rhombohedral In6AlAs4Sb3 [R3m, rhombohedral], neutral In vacancy defect (VIn) (site 1 of 6), 42-atom simulation cell by GGA-PBEsol (remark: doubtful: it relaxed to a cell whose proportions differ from the given one's by over 8%) → net spin moment of the cell 0.554 μB, largest spin moment on one atom 0.096 μB